Computed values

According to DFT (LDA), Li2SiSe3 (space group Cmc21) has an electron effective mass m* of 0.49 m₀.

At the r2SCAN+D3(BJ)-ATM level, perovskite YGaO3 shows an electron effective mass m* of 0.47 m₀.

According to vdW-DF3-opt1, Pb2Zr3O8 (space group C2/m) has an electron effective mass m* of 1.30 m₀.

At the rev-vdW-DF2 level, a free-standing 2D crystal of Re2SSe2Te (space group P-1) (1 layer) shows an electron effective mass m* of 3.76 m₀.

At the DFT (LDA) level, MgCd3SeSTe2 (space group Cm) shows an electron effective mass m* of 0.09 m₀.

At the rVV10 level, a sheet of gamma-InSe (space group R3m) (3 layers) shows an electron effective mass m* of 0.13 m₀.

At the r2SCAN+rVV10 level, Sc2In2GaN5 (space group Immm) shows an electron effective mass m* of 0.16 m₀.

According to vdW-DF2, Ga3Al3SbP2As3 (space group Cm) has an electron effective mass m* of 0.04 m₀.

According to r2SCAN+D3(BJ), a free-standing 2D crystal of In8Te2Se3S3 (space group Cm) (1 layer) has an electron effective mass m* of 0.22 m₀.

According to DFT (r2SCAN), CaLaAgTe3 (space group P2_1/m) has an electron effective mass m* of 0.42 m₀.

At the DFT (LDA) level, NaLi2AgI4 (space group I-42m) shows an electron effective mass m* of 0.30 m₀.

At the DFT-PBEsol level, HgZn2SSe2 (space group Cm) shows an electron effective mass m* of 0.06 m₀.

According to DFT-PBEsol, Ca4NiS6 (space group R-3c) (remark: doubtful: the gap is so narrow that the bands may be inverted) has an electron effective mass m* of 0.37 m₀.

At the hybrid DFT (HSE06) level, Pb2TeO5 (space group C2/m) shows an electron effective mass m* of 0.58 m₀.

At the DFT-PBEsol level, CsPbBr3 (space group Cmcm) shows an electron effective mass m* of 0.61 m₀.

At the HSE12 level, SiP (space group R3m) shows an electron effective mass m* of 0.31 m₀.

According to r2SCAN+SOC, CsRbPdS2 (space group Imm2) has an electron effective mass m* of 1.10 m₀.

At the HISS level, Li2PbMnCl6 (space group R-3) shows an electron effective mass m* of 1.10 m₀.

At the HSE06+D3(BJ) level, a free-standing 2D crystal of ZrS2Br2 (space group P-1) (2 layers) shows an electron effective mass m* of 2.90 m₀.

At the DFT-PBEsol level, Rb2YScS4 (space group P-3m1) shows an electron effective mass m* of 0.66 m₀.

At the LAK level, Mg3Te2Se (space group Immm) (remark: doubtful) shows an electron effective mass m* of 0.24 m₀.

At the r2SCAN+D3(BJ) level, a free-standing 2D crystal of monoclinic GaTe (space group C2/m) (2 layers) shows an electron effective mass m* of 0.26 m₀.

According to vdW-DF2, In2TeSe (space group P6_3mc) has an electron effective mass m* of 0.36 m₀.

According to DFT (r2SCAN), Mg2SnSiAs4 (space group I-4) has an electron effective mass m* of 0.14 m₀.